| Crystal | Space group | Theory | Result |
|---|---|---|---|
| intermetallic LaCu$_2$Zn | R-3m, rhombohedral | DFT (r2SCAN) | La 5d PDOS at E$_F$ (states/eV/La atom) 1.29; La 4f PDOS at E$_F$ (states/eV/La atom) 0.13; Cu 3d PDOS at E$_F$ (states/eV/Cu atom) 0.090; Zn 3d PDOS at E$_F$ (states/eV/Zn atom) 0.010 |
| hafnium selenide (HfSe$_5$) | Cmcm, orthorhombic | r2SCAN+rVV10 | Hf 5d PDOS at E$_F$ (states/eV/Hf atom) 0.001; Se 4p PDOS at E$_F$ (states/eV/Se atom) 0.004 |
| intermetallic Y$_6$Mg$_5$In | Cmmm, orthorhombic | DFT (r2SCAN) | Y 4d PDOS at E$_F$ (states/eV/Y atom) 1.64; In 5s PDOS at E$_F$ (states/eV/In atom) 0.021; In 5p PDOS at E$_F$ (states/eV/In atom) 0.33 |
| Zr2ZnGe2 | C2/m | DFT (r2SCAN) | Zr 4d PDOS at E$_F$ (states/eV/Zr atom) 0.46; Zn 3d PDOS at E$_F$ (states/eV/Zn atom) 0.008; Ge 4s PDOS at E$_F$ (states/eV/Ge atom) 0.009; Ge 4p PDOS at E$_F$ (states/eV/Ge atom) 0.056 |
| intermetallic La$_2$Cu$_4$InGa$_3$ | P-4m2, tetragonal | DFT (r2SCAN) | Ga 4p PDOS at E$_F$ (states/eV/Ga atom) 0.60 |
| YB | Cmcm | r2SCAN+rVV10 | Y 4d PDOS at E$_F$ (states/eV/Y atom) 0.88; B 2p PDOS at E$_F$ (states/eV/B atom) 0.23 |
| strontium palladium phosphide (SrPd$_3$P$_2$) | C2/m, monoclinic | DFT (r2SCAN) | Sr 4d PDOS at E$_F$ (states/eV/Sr atom) 0.30; Pd 4d PDOS at E$_F$ (states/eV/Pd atom) 0.35; P 3p PDOS at E$_F$ (states/eV/P atom) 0.48 |
| barium gold germanide (BaAu$_6$Ge$_3$) | R3, rhombohedral | DFT (r2SCAN) | Ba 5d PDOS at E$_F$ (states/eV/Ba atom) 0.59; Au 5d PDOS at E$_F$ (states/eV/Au atom) 0.11; Ge 4s PDOS at E$_F$ (states/eV/Ge atom) 0.054; Ge 4p PDOS at E$_F$ (states/eV/Ge atom) 0.66 |